DFT results

* MgBi₂Te₄ (space group R3̄m, no. 166), shear strain of +2.4% between the [0001] and [11̄00] directions: r²SCAN+D3(BJ) nearest-neighbor distance averaged over all atoms 2.989 Å, distance from bismuth to the closest atom in its first coordination shell 3.024 Å, longest Bi–X distance (X = first-shell neighbor) 3.276 Å
* ZrAuAl (space group P6₃/mmc, no. 194), +3% strain along the [112̄0] axis, no transverse cell relaxation: DFT-r2SCAN nearest-neighbor distance averaged over all atoms 2.718 Å, distance from gold to the closest atom in its first coordination shell 2.569 Å, longest Au–X distance (X = first-shell neighbor) 2.609 Å
* barium metaphosphate (space group P3̄1m, no. 162), in the unit cell of RaP₂O₆: DFT-r2SCAN nearest-neighbor distance averaged over all atoms 1.828 Å, average distance from the Ba site to its 6 nearest neighbors 2.715 Å
* gold(I) chloride (space group I4₁/amd, no. 141): DFT-r2SCAN (remark: doubtful) nearest-neighbor distance averaged over all atoms 2.307 Å, distance from gold to the closest atom in its first coordination shell 2.307 Å, longest Au–X distance (X = first-shell neighbor) 2.307 Å
* MgAs₂O₆ (space group P3̄1m, no. 162), -2.4% strain along the [112̄0] axis, no transverse cell relaxation: DFT-HSE06 nearest-neighbor distance averaged over all atoms 1.837 Å, distance from oxygen to the closest atom in its first coordination shell 1.800 Å, longest O–X distance (X = first-shell neighbor) 1.817 Å
* LaWO₄ (space group Cmmm, no. 65), in the unit cell of ScWO₄: DFT-PBEsol nearest-neighbor distance averaged over all atoms 1.902 Å, average distance from the La site to its 6 nearest neighbors 2.166 Å
* Cu₂Zn₃ (space group P3̄m1, no. 164), in the unit cell of Cu₂Al₃: DFT-r2SCAN nearest-neighbor distance averaged over all atoms 2.474 Å, average distance from the Zn site to its first coordination shell 2.672 Å
* PbZn₃Se₂Te₂ (space group Amm2, no. 38), in the unit cell of PbCd₃Se₂Te₂: DFT-r2SCAN nearest-neighbor distance averaged over all atoms 2.679 Å, average distance from the Zn site to its 4 nearest neighbors 2.732 Å
* La₂Cu₂I (space group P6̄m2, no. 187), in the unit cell of La₂Ni₂I: DFT-r2SCAN nearest-neighbor distance averaged over all atoms 2.863 Å, average distance from the Cu site to its 3 nearest neighbors 2.381 Å
* zinc-blende aluminum phosphide (space group F4̄3m, no. 216), shear strain of +1.5% between the [110] and [001] directions: DFT-r2SCAN nearest-neighbor distance averaged over all atoms 2.365 Å, distance from phosphorus to the closest atom in its first coordination shell 2.365 Å, longest P–X distance (X = first-shell neighbor) 2.380 Å
* HfNiZn₂ (space group F4̄3m, no. 216), in the unit cell of HfPdZn₂: DFT-r2SCAN nearest-neighbor distance averaged over all atoms 2.737 Å, average distance from the Ni site to its 8 nearest neighbors 2.737 Å
* KInSi (space group P-6m2): DFT-r2SCAN nearest-neighbor distance averaged over all atoms 2.970 Å, unit cell dimension a 4.455 Å, lattice parameter c 5.500 Å, average distance from the In site to its 3 nearest neighbors 2.572 Å